Computed values

Calculations on MgInIO6 in P-31c with r²SCAN yield a mh* (ab plane) of 14 m₀ and an effective hole mass along the crystallographic c axis of 3.4 m₀.
Calculations on PtTa2V in Ama2, no. 40 with r²SCAN yield a Ta 5d electron count per atom (filled states) of 4.1, a normalized first moment of the occupied Ta 5d projected density of states about EF of -2.67 eV, a V 3d electron count per atom (filled states) of 3.9, a normalized first moment of the occupied V 3d projected density of states about EF of -1.69 eV, a Pt 5d electron count per atom (filled states) of 8.7 and a normalized first moment of the occupied Pt 5d projected density of states about EF of -4.74 eV.
With r²SCAN, we obtain for Sr2Pt4Sn3Ge in P-4m2 an unscreened Drude plasma energy of 4.68 eV, a minimum unscreened plasma energy over polarizations of 2.58 eV, a lowest-energy plasmon of 12.19 eV, a −Re(ε)/Im(ε) at a wavelength of 633 nm of 0.81, a solar absorptance αs (opaque) of 34 % and a T_vis of a 10 nm film of 39 %.
Calculations on La5Pt6 in Cmmm, no. 65 with r²SCAN yield a DOS at EF of 0.66 per eV per atom.
Calculations on Co2Ga3 in P-3m1 with r²SCAN yield a ratio of absorption cross-section to particle volume for a small sphere suspended in water at wavelengths of 400 to 700 nm of 17 μm²/μm³ and a ratio of absorption cross-section to particle volume for a small sphere suspended in water at wavelengths of 700 to 1350 nm of 8.5 μm²/μm³.
With r2SCAN+rVV10, we obtain for Br6CdRbRh in P312, no. 149 a Br 4p electron count per atom (filled states) of 5.4 and a VBM-referenced center of mass of the occupied Br 4p partial DOS of -1.99 eV.
Calculations on Ra4Cu2Sc2O9 in Fmmm with HSE06 yield a max. abs. magnetic moment per Cu atom (within atomic spheres) of 0.54 μB.
Calculations on H2IK3 in P-3m1, no. 164 with r2SCAN+rVV10 shifted to the HSE06 gap yield a no(589 nm) of 1.71 and a refractive index for 589 nm light polarised parallel to the c-axis of 1.74.
Calculations on beta-ITe in C2/m, no. 12 with r2SCAN+rVV10 yield an electron effective mass along the b axis of 0.17 m₀, a me*[100] of 0.40 m₀ and a conduction-band effective mass normal to the (001) plane of 5.9 m₀.
Calculations on alpha-Co2O7P2 in P21/c, no. 14 with r2SCAN+U yield a ΔE_hull of 0.0 meV per atom and a crystallographic density Dx of 3.98 g/cc.
Calculations on CuNbS4Ta in P3m1, no. 156 with r2SCAN+rVV10 yield a ħω_p of 2.48 eV, a vF,rms of 3.59 ×10⁵ m/s, a ρ0λ product of 29.7 ×10⁻¹⁶ Ω m², a smallest intraband plasma frequency of 0.42 eV, an ωp,max of 3.02 eV and an electrical resistivity times electron mean free path (ρ·λ) for transport along the best axis of 20.0 ×10⁻¹⁶ Ω m².
With r²SCAN, we obtain for FrKAu2 in Amm2 a mean Bader charge on francium atoms of 0.72 e, a mean Bader charge on potassium atoms of 0.80 e and a mean Bader charge on gold atoms of -0.76 e.
With r2SCAN+rVV10, we obtain for C11H20Cl3GaN2 in P-1, no. 2 a valence-band separation Ev1 − Ev2 of 0.01 eV.
Calculations on La2MgAg4Sn3 in P-4m2 with r²SCAN yield an interband imaginary permittivity ε″ at 3 eV of 13 and an interband imaginary permittivity ε″ at 5 eV of 7.0.
With r2SCAN+rVV10, we obtain for Ac2LaTe6Tl3 in C2/m, no. 12 a ΔE_hull of 19 meV per atom, an atomisation energy per atom of 4.16 eV/atom, a crystallographic density Dx of 7.01 g/cc and a spin-orbit-corrected formation energy per atom of -1.285 eV/atom.
With r2SCAN+rVV10, we obtain for Cs4H6Sr in R-3c, no. 167 a formation enthalpy of -0.4 eV/atom.
Calculations on C14H18N4Se2 in P-1 with r2SCAN + spin-orbit coupling yield a valence-band spin splitting Δv of 0.00 meV, a k-linear spin-splitting coefficient of the valence band of 0.00 eV Å, a spin splitting of the conduction band of 0.00 meV and a spin-splitting coefficient α for conduction electrons of 0.00 eV Å.
Calculations on FeK3O4 in Pnma, no. 62 with r2SCAN+U yield a formation enthalpy of -1.5 eV/atom.
Calculations on Ca2RuAl3 in R-3m with r²SCAN yield a real part ε1 of the complex permittivity for 633 nm light of -2.3 and an optical dielectric constant (imaginary part, 633 nm) of 19.
Calculations on CuMgRh in Imma, no. 74 with r²SCAN yield an electric field gradient Vzz at Cu of -4.70 ×10²¹ V/m², a copper electric field gradient (EFG) asymmetry parameter of 0.12, a modulus of the copper nuclear quadrupole coupling e²Qq/h of 25.0 MHz and a Cu NQR frequency ν_NQR (highest line) of 12.5 MHz.
Calculations on DyNa2SbTe4 in P2/m, no. 10 with r2SCAN+rVV10 yield a valence-band separation Ev1 − Ev2 of 0.83 eV.
With r2SCAN+rVV10, we obtain for ScTe in P-6m2, no. 187 an interband imaginary permittivity ε″ at 0.5 eV of 1.8, an interband imaginary permittivity ε″ at 0.75 eV of 4.4, an interband imaginary permittivity ε″ at 1 eV of 8.8, an interband imaginary permittivity ε″ at 1.25 eV of 12, an interband imaginary permittivity ε″ at 1.5 eV of 9.5 and an interband imaginary permittivity ε″ at 2 eV of 7.5.
Calculations on Li3Np3PaS8 in R-3m, no. 166 with r²SCAN yield a formation enthalpy of -1.9 eV/atom.
With r²SCAN, we obtain for BaCa2Zn in Cmcm, no. 63 a calculated electronic band gap of 0.0 eV.